r²SCAN-D4/SMD//B3LYP-D4 run on aqueous cleavage of the Sc-N bond of ScF₂(H₂O)-NHSc(OH)₂(H₂O) (a cluster model of ScN) by H₂O₂ (keeping its O-O bond), 3 added explicit waters, c(etchant) = 1 mol/L, via initial addition of the new group to the metal (remark: this method missed its lab check; the change with temperature is unreliable; the metal has fewer neighbors than in many solids, so may react far more easily than its film; the metal may hold too few waters; ωB97M-V's barriers on metals are below measured ones; forms with a further bridge, which can be much lower, were left out) finished: log10 of the Eyring rate per bond in s⁻¹ (80 °C, 1 mol/L of etchant) = 7.7
DLPNO-CCSD(T)/CBS//B3LYP-D4 plus ωB97M-V/SMD solvation run on the aqueous cleavage of the Ge-Si bond of GeH2(OH)-SiH3 (a cluster model of SiGe) by acid hydrolysis with H3O⁺, 3 further explicit waters, etchant at 1 mol/L, direct path with no adduct (remark: this method missed its lab check; the change with temperature is unreliable; probably too high, as the hydronium must stay beside the bond; ωB97M-V's barriers for Ge and SiGe are far above those from measured etch rates) finished: log10 of the Eyring rate per bond in s⁻¹ (80 °C, 1 mol/L of etchant) = -20.8, log10 of the Eyring rate per bond in s⁻¹ (160 °C, 1 mol/L of etchant) = -16.4
r²SCAN-D4/SMD//B3LYP-D4 run on Ti-N bond breaking at the oxidized surface of titanium nitride (modeled by the cluster TiF₃-NHTi(OH)₃) by an aqueous F⁻ etchant, 3 added explicit waters, c(etchant) = 1 mol/L, via initial addition of the new group to the metal (remark: this method missed its lab check; the change with temperature is unreliable; the metal has fewer neighbors than in many solids, so may react far more easily than its film; the metal may hold too few waters; ωB97M-V's barriers on metals are below measured ones; forms with a further bridge, which can be much lower, were left out) finished: log10 of the Eyring rate per bond in s⁻¹ (80 °C, 1 mol/L of etchant) = 9.2
LC-ωPBE-D3(BJ)/SMD//B3LYP-D4 run on wet-etch reaction in which liquid water breaks the Ge-Ge bond of germanium modeled as a GeH₂(GeH₃)-GeH₃ cluster, neat H₂O, direct path not via an adduct, 6 added explicit H₂O (remark: this method missed its lab check; the change with temperature is unreliable; rough, as its top isn't a saddle; ωB97M-V's barriers for Ge and SiGe are far above those from measured etch rates) finished: log10 of the Eyring rate per bond in s⁻¹ (80 °C, in pure water) = -14.2, log10 of the Eyring rate per bond in s⁻¹ (160 °C, in pure water) = -10.8
r²SCAN-D4/SMD//B3LYP-D4 run on Al–O bond cleavage in Al(OH)₂(H₂O)-OAl(OH)₂(H₂O) (a cluster model of Al₂O₃) by H₂PO₄⁻ in aqueous solution, 3 added explicit waters, c(etchant) = 1 mol/L, via initial addition of the new group to the metal (remark: this method missed its lab check; the change with temperature is unreliable; the metal has fewer neighbors than in many solids, so may react far more easily than its film; the metal may hold too few waters; ωB97M-V's barriers on metals are below measured ones; forms with a further bridge, which can be much lower, were left out) finished: log10 of the Eyring rate per bond in s⁻¹ (80 °C, 1 mol/L of etchant) = 8.5, log10 of the Eyring rate per bond in s⁻¹ (160 °C, 1 mol/L of etchant) = 9.3
r²SCAN-D4/SMD//B3LYP-D4 run on aqueous cleavage of the Si-Si bond of SiH-Si at a corner of a ten-atom cage cut from silicon and capped with H, as on a (111) face (a cluster model of silicon) by water (helped by H3PO4), 3 additional explicit H₂O, etchant at 1 mol L⁻¹, associative reaction path (remark: this method missed its lab check; the change with temperature is unreliable) finished: log10 of the Eyring rate per bond in s⁻¹ (80 °C, 1 mol/L of etchant) = -12.3, log10 of the Eyring rate per bond in s⁻¹ (160 °C, 1 mol/L of etchant) = -9.4
r²SCAN-D4/SMD//B3LYP-D4 run on Si–O bond cleavage in Si(OH)₃-OH by F⁻ in aqueous solution, 2 additional explicit H₂O, etchant at 1 mol L⁻¹, associative reaction path (remark: this method missed its lab check; the change with temperature is unreliable) finished: log10 of the Eyring rate per bond in s⁻¹ (80 °C, 1 mol/L of etchant) = 3.7
r²SCAN-D4/SMD//B3LYP-D4 run on acid hydrolysis of the Al–P bond in the AlP cluster model Al(OH)₂(H₂O)-PH₂ by aqueous H₃O⁺, hydrolysis reaction, 3 additional explicit waters, etchant concentration 1 mol/L (remark: this method missed its lab check; the change with temperature is unreliable; the metal has fewer neighbors than in many solids, so may react far more easily than its film; the metal may hold too few waters; ωB97M-V's barriers on metals are below measured ones) finished: log10 of the Eyring rate per bond in s⁻¹ (80 °C, 1 mol/L of etchant) = 8.6, log10 of the Eyring rate per bond in s⁻¹ (160 °C, 1 mol/L of etchant) = 8.2
LC-ωPBE-D3(BJ)/SMD//B3LYP-D4 run on breaking of the Al-Sb bond in a cluster model of AlSb, AlCl₂(H₂O)-SbH₂, on reaction with HF in the aqueous phase, 3 added explicit waters, c(etchant) = 1 mol/L, via initial addition of the new group to the metal (remark: this method missed its lab check; the change with temperature is unreliable; the metal has fewer neighbors than in many solids, so may react far more easily than its film; the metal may hold too few waters; ωB97M-V's barriers on metals are below measured ones) finished: log10 of the Eyring rate per bond in s⁻¹ (80 °C, 1 mol/L of etchant) = 6.7
ωB97M-V/C-PCM//B3LYP-D4 run on B–O scission by HF(aq) + H₃O⁺(aq) in borosilicate glass modeled as the B(OH)F–OSi(OH)₃ cluster, 3 additional explicit water molecules, 1 M preassociated etchant, associative pathway (remark: this method missed its lab check; rough, as its top isn't a saddle) finished: log10 of the Eyring rate per bond in s⁻¹ (25 °C, 1 mol/L of preassociated etchant) = 4.9
r²SCAN-D4/SMD//B3LYP-D4 run on aqueous Zr(OH)₃-OZr(OH)₃ + F⁻ reaction (Zr–O cleavage, ZrO₂ cluster model), 1 supplementary explicit water, [etchant] 1 mol/L, the new group coordinating to the metal as the first step (remark: this method missed its lab check; the change with temperature is unreliable; the metal has fewer neighbors than in many solids, so may react far more easily than its film; the metal may hold too few waters; with so few waters the barrier may be far off; ωB97M-V's barriers on metals are below measured ones; forms with a further bridge, which can be much lower, were left out) finished: log10 of the Eyring rate per bond in s⁻¹ (80 °C, 1 mol/L of etchant) = 4.0
r²SCAN-D4/SMD//B3LYP-D4 run on the aqueous cleavage of the Si-N bond of SiH(OH)2-NHSiH3 (a cluster model of silicon nitride) by HF2⁻ with NH4⁺, 3 further explicit waters, etchant at 1 mol/L, its parts already together, associative path (remark: this method missed its lab check; the change with temperature is unreliable; ωB97M-V's Si-N barriers are far below those from measured etch rates) finished: log10 of the Eyring rate per bond in s⁻¹ (80 °C, 1 mol/L of preassociated etchant) = 5.7
r²SCAN-D4/SMD//B3LYP-D4 run on aqueous cleavage of the Ge-Ge bond of GeH-Ge at a corner of a ten-atom cage cut from germanium and capped with H, as on a (111) face (a cluster model of germanium) by F⁻, adduct-free direct pathway, 1 M etchant, 3 added explicit waters (remark: this method missed its lab check; the change with temperature is unreliable; ωB97M-V's barriers for Ge and SiGe are far above those from measured etch rates) finished: log10 of the Eyring rate per bond in s⁻¹ (80 °C, 1 mol/L of etchant) = -10.6
PBE0-D3(BJ)/SMD//B3LYP-D4 run on rupture of the Ti–O linkage of TiF₃–OSi(OH)₃ (a molecular model of titanium silicate) on reaction with HCl in water, 1 M pre-complexed etchant, +3 explicit H2O, new metal-ligand bond forms first (remark: this method missed its lab check; the change with temperature is unreliable; rough, as its top isn't a saddle; the metal has fewer neighbors than in many solids, so may react far more easily than its film; the metal may hold too few waters; ωB97M-V's barriers on metals are below measured ones; forms with a further bridge, which can be much lower, were left out) finished: log10 of the Eyring rate per bond in s⁻¹ (80 °C, 1 mol/L of preassociated etchant) = 7.3
LC-ωPBE-D3(BJ)/SMD//B3LYP-D4 run on HO₂⁻(aq) oxidation of the Si–C bond of the SiC or SiCO cluster model SiF₃–CH₂SiH₃, 3 additional explicit water molecules, 1 M etchant, stepwise oxidation (remark: this method missed its lab check; the change with temperature is unreliable) finished: log10 of the Eyring rate per bond in s⁻¹ (80 °C, 1 mol/L of etchant) = -10.0
ωB97M-V/C-PCM//B3LYP-D4 run on aqueous H₂O₂ oxidation, with HF participating, of the Ge–Si bond in a cluster mimicking SiGe (Ge(OH)₃-SiH₃), microsolvated by 3 additional waters, 1 M etchant with its components preassociated, oxidation via a stepwise route (remark: this method missed its lab check; the change with temperature is unreliable; ωB97M-V's barriers for Ge and SiGe are far above those from measured etch rates) finished: log10 of the Eyring rate per bond in s⁻¹ (80 °C, 1 mol/L of preassociated etchant) = -0.2